First-principles data

At the HSE level, BeCd3Te4 (P-43m, no. 215) shows a calculated E_g^dir of 2.10 eV.
At the HSE level, YAgCs2Br6 (Fm-3m, no. 225) shows a calculated E_g^dir of 5.08 eV.
According to HSE, ZnNaP (P4/nmm, no. 129) has a calculated E_g^dir of 1.77 eV.
At the HSE level, PbCsI3 (Cmcm, no. 63) shows a calculated E_g^dir of 3.08 eV.